- bixbyite In₂O₃, Ca incorporated on the In sublattice (Ca_In), charge 0, spin 1/2, on the In site with 6 O at a mean 2.18 Å, about C1 symmetry, nucleus: In with 6 O at 2.13 to 2.20 Å, 2.16 Å from the atom with the most spin: r²SCAN on HSE06 geometries (remark: a lower, rearranged state exists; the isotropic part lacks core polarization) A_iso(¹¹⁵In) -141 MHz, ¹¹⁵In dipolar hyperfine coupling T (A∥ = A_iso + 2T) -3.24 MHz
- GaInO₄Zn (P2/m), Mn incorporated on the Ga sublattice (Mn_Ga), Ga and Zn ordered in rows, charge +2, spin 1, about Cs symmetry, nucleus: In with 6 O at 2.15 to 2.34 Å, 3.61 Å from the atom with the most spin: PBEsol on HSE06 geometries (remark: the isotropic part lacks core polarization) A_iso(¹¹⁵In) 11.4 MHz, ¹¹⁵In dipolar hyperfine coupling T (A∥ = A_iso + 2T) 1.77 MHz